DFT results

Q: What does r2SCAN+rVV10 give for WMo2Te6 (P-6m2)?
A: The calculated lowest direct band-gap energy E_dir is 0.996 eV.

Task: estimate the PBEsol result for MgLaNi2Ga2 (P-3m1, No. 164) (under biaxial strain of +0.8% in the (0001) plane).
Answer: D(E) averaged from about 0.2 eV below to about 0.2 eV above EF 0.633 states/eV per atom, ΔE vs. the undeformed cell 1.167 meV atom⁻¹ and average in-plane stress (tensile positive) 1.596 GPa

Task: estimate the LDA result for V2MoSi2 (P4/mbm).
Answer: D(E) averaged from about 0.2 eV below to about 0.2 eV above EF 0.881 states/eV per atom

Q: What does PET-MAD-S 1.6 (machine-learned potential) give for MgCdHg2Se4 (P-1, No. 2) (under biaxial strain of -1.2% in the (010) plane)?
A: The atomic volume is 27 Å^3/atom.